Within r2SCAN+rVV10, Mn2Pb3Se2Te3 (space group R3m) (remark: not the ground state) is found to have a reciprocal of the direction-averaged inverse hole effective mass of 0.131 m0 and a maximum site-projected spin moment of 4.638 μ_B.

Cu3In2O6Sc (space group P-3m1) was studied in PBEsol (remark: doubtful), where its reciprocal of the direction-averaged inverse hole effective mass equals 4.236 m0.

Within TASK, LuOPZn (space group R-3m) is found to have a reciprocal of the direction-averaged inverse hole effective mass of 0.374 m0.

Within r2SCAN, Mg3BeH4F4 (space group C2) (remark: doubtful) is found to have a reciprocal of the direction-averaged inverse hole effective mass of 3.057 m0.

Within MS-PBEl, KN3 (space group R-3m) is found to have a reciprocal of the direction-averaged inverse hole effective mass of 2.679 m0.

BBa3N3 (space group P4/mmm) was studied in PBEsol (remark: doubtful), where its reciprocal of the direction-averaged inverse hole effective mass equals 0.499 m0.

Within AK13, Al2Ga2GeO8 (space group C2/m) is found to have a reciprocal of the direction-averaged inverse hole effective mass of 4.544 m0.

Within HISS, GaInSe2 (space group P21/m) is found to have a reciprocal of the direction-averaged inverse hole effective mass of 0.639 m0, a VRH shear modulus G of 7.16 GPa, a Young's modulus (Voigt–Reuss–Hill average) of 18.27 GPa, a maximum zone-centre phonon frequency ω_max of the modelled cell of 325.1 1/cm, a ν (Hill average) of 0.275 and a polycrystalline P-wave velocity of 2.265 km s⁻¹.

LaGaOSeS (space group P21/m) was studied in PBEsol (remark: doubtful), where its reciprocal of the direction-averaged inverse hole effective mass equals 0.537 m0.

Within rMS-RPBEl, KNa2P (space group Pmmn) (remark: doubtful) is found to have a reciprocal of the direction-averaged inverse hole effective mass of 0.468 m0.

Br2CaHg (space group R-3m) was studied in r2SCAN, where its reciprocal of the direction-averaged inverse hole effective mass equals 1.715 m0.

Ga2PbS2Se2 (space group Cccm) was studied in r2SCAN, where its reciprocal of the direction-averaged inverse hole effective mass equals 0.560 m0.

Ca2ZnNAs (space group P21/m) was studied in PBEsol, where its reciprocal of the direction-averaged inverse hole effective mass equals 0.201 m0, its VRH shear modulus G equals 40.37 GPa, its Young's modulus (Voigt–Reuss–Hill average) equals 100.2 GPa, its ν (Hill average) equals 0.241 and its polycrystalline P-wave velocity equals 5.384 km s⁻¹.

Within r2SCAN, Cd4Mg3Se2Te5 (space group R3m) is found to have a reciprocal of the direction-averaged inverse hole effective mass of 0.370 m0.

Within r2SCAN+SOC, H5K2Na3 (space group C2/m) is found to have a reciprocal of the direction-averaged inverse hole effective mass of 2.214 m0.

Ca4SeTe3 (space group Cmmm) was studied in r2SCAN, where its reciprocal of the direction-averaged inverse hole effective mass equals 0.393 m0.